Calculated properties

Compound  Space group  Functional  Result
Sr2PdH6  #139  r2SCAN meta-GGA  ε2 at 3 eV excluding the intraband (Drude) term 2.2; ε2 at 5 eV excluding the intraband (Drude) term 1.8
Y2Pd  #62  r2SCAN meta-GGA  ε2 at 3 eV excluding the intraband (Drude) term 8.6; ε2 at 5 eV excluding the intraband (Drude) term 7.9
Y3Zn9Sn2  Immm  r2SCAN meta-GGA  ε2 at 3 eV excluding the intraband (Drude) term 17; ε2 at 5 eV excluding the intraband (Drude) term 7.8
SrMg22Ga6  #225  r2SCAN meta-GGA  ε2 at 3 eV excluding the intraband (Drude) term 8.1; ε2 at 5 eV excluding the intraband (Drude) term 2.1
Sc2BiAs  #194  r2SCAN meta-GGA  ε2 at 3 eV excluding the intraband (Drude) term 15; ε2 at 5 eV excluding the intraband (Drude) term 8.5
Rh3PdGa4  #47  r2SCAN meta-GGA  ε2 at 0.5 eV excluding the intraband (Drude) term 42; ε2 at 0.75 eV excluding the intraband (Drude) term 39; ε2 at 1 eV excluding the intraband (Drude) term 25; ε2 at 1.25 eV excluding the intraband (Drude) term 19; ε2 at 1.5 eV excluding the intraband (Drude) term 15; ε2 at 2 eV excluding the intraband (Drude) term 12
IrPtZn5  #123  r2SCAN meta-GGA  ε2 at 3 eV excluding the intraband (Drude) term 9.8; ε2 at 5 eV excluding the intraband (Drude) term 5.7
La2IrSi3  Fmmm  r2SCAN meta-GGA  ε2 at 0.5 eV excluding the intraband (Drude) term 46; ε2 at 0.75 eV excluding the intraband (Drude) term 31; ε2 at 1 eV excluding the intraband (Drude) term 19; ε2 at 1.25 eV excluding the intraband (Drude) term 17; ε2 at 1.5 eV excluding the intraband (Drude) term 16; ε2 at 2 eV excluding the intraband (Drude) term 18
ZrRh3In2  Cmmm  r2SCAN meta-GGA  ε2 at 0.5 eV excluding the intraband (Drude) term 53; ε2 at 0.75 eV excluding the intraband (Drude) term 34; ε2 at 1 eV excluding the intraband (Drude) term 21; ε2 at 1.25 eV excluding the intraband (Drude) term 19; ε2 at 1.5 eV excluding the intraband (Drude) term 17; ε2 at 2 eV excluding the intraband (Drude) term 17
Mg3Sb  #139  r2SCAN meta-GGA  ε2 at 0.5 eV excluding the intraband (Drude) term 53; ε2 at 0.75 eV excluding the intraband (Drude) term 37; ε2 at 1 eV excluding the intraband (Drude) term 24; ε2 at 1.25 eV excluding the intraband (Drude) term 32; ε2 at 1.5 eV excluding the intraband (Drude) term 40; ε2 at 2 eV excluding the intraband (Drude) term 25
HfSiS  #129  r2SCAN meta-GGA  ε2 at 3 eV excluding the intraband (Drude) term 12; ε2 at 5 eV excluding the intraband (Drude) term 13
YZrNi2  #38  r2SCAN meta-GGA  ε2 at 3 eV excluding the intraband (Drude) term 14; ε2 at 5 eV excluding the intraband (Drude) term 8.2
PrOs4P12  #204  r2SCAN meta-GGA  ε2 at 0.5 eV excluding the intraband (Drude) term 21; ε2 at 0.75 eV excluding the intraband (Drude) term 9.6; ε2 at 1 eV excluding the intraband (Drude) term 4.6; ε2 at 1.25 eV excluding the intraband (Drude) term 4.3; ε2 at 1.5 eV excluding the intraband (Drude) term 4.0; ε2 at 2 eV excluding the intraband (Drude) term 13
ZrZnGa  Pnma  r2SCAN meta-GGA  ε2 at 3 eV excluding the intraband (Drude) term 16; ε2 at 5 eV excluding the intraband (Drude) term 13
Y6BiSb3Te2  C2/m  r2SCAN+rVV10  ε2 at 0.5 eV excluding the intraband (Drude) term 1.9; ε2 at 0.75 eV excluding the intraband (Drude) term 0.53; ε2 at 1 eV excluding the intraband (Drude) term 0.97; ε2 at 1.25 eV excluding the intraband (Drude) term 3.5; ε2 at 1.5 eV excluding the intraband (Drude) term 4.7; ε2 at 2 eV excluding the intraband (Drude) term 6.5
Ba4IrSe  #12  r2SCAN+rVV10  ε2 at 3 eV excluding the intraband (Drude) term 5.1; ε2 at 5 eV excluding the intraband (Drude) term 3.8
YRu2Si2  #139  r2SCAN meta-GGA  ε2 at 0.5 eV excluding the intraband (Drude) term 36; ε2 at 0.75 eV excluding the intraband (Drude) term 30; ε2 at 1 eV excluding the intraband (Drude) term 19; ε2 at 1.25 eV excluding the intraband (Drude) term 15; ε2 at 1.5 eV excluding the intraband (Drude) term 9.3; ε2 at 2 eV excluding the intraband (Drude) term 16
Pd4Pt4In  I4/mmm  r2SCAN meta-GGA  ε2 at 3 eV excluding the intraband (Drude) term 10; ε2 at 5 eV excluding the intraband (Drude) term 4.6
FeCoAl12  Amm2  r2SCAN meta-GGA  ε2 at 3 eV excluding the intraband (Drude) term 32; ε2 at 5 eV excluding the intraband (Drude) term 6.6
Ba2Pd3CuGe4  P-4m2  r2SCAN meta-GGA  ε2 at 0.5 eV excluding the intraband (Drude) term 68; ε2 at 0.75 eV excluding the intraband (Drude) term 46; ε2 at 1 eV excluding the intraband (Drude) term 28; ε2 at 1.25 eV excluding the intraband (Drude) term 20; ε2 at 1.5 eV excluding the intraband (Drude) term 23; ε2 at 2 eV excluding the intraband (Drude) term 11
Y6P5Se  #12  r2SCAN meta-GGA  ε2 at 3 eV excluding the intraband (Drude) term 8.5; ε2 at 5 eV excluding the intraband (Drude) term 8.7
MoZn7  #225  r2SCAN meta-GGA  ε2 at 0.5 eV excluding the intraband (Drude) term 67; ε2 at 0.75 eV excluding the intraband (Drude) term 53; ε2 at 1 eV excluding the intraband (Drude) term 30; ε2 at 1.25 eV excluding the intraband (Drude) term 20; ε2 at 1.5 eV excluding the intraband (Drude) term 17; ε2 at 2 eV excluding the intraband (Drude) term 16
La2Ag4Al5  #69  r2SCAN meta-GGA  ε2 at 0.5 eV excluding the intraband (Drude) term 52; ε2 at 0.75 eV excluding the intraband (Drude) term 43; ε2 at 1 eV excluding the intraband (Drude) term 35; ε2 at 1.25 eV excluding the intraband (Drude) term 32; ε2 at 1.5 eV excluding the intraband (Drude) term 28; ε2 at 2 eV excluding the intraband (Drude) term 25
Cu4Au3Al2  #2  r2SCAN meta-GGA  ε2 at 3 eV excluding the intraband (Drude) term 10; ε2 at 5 eV excluding the intraband (Drude) term 5.6